DFT results

When triclinic SnGe2Si2 (P1) is calculated with PBEsol (remark: doubtful: it relaxed to a cell whose proportions differ from the given one's by over 8%), the formation energy from the elements is 0.07 eV per atom.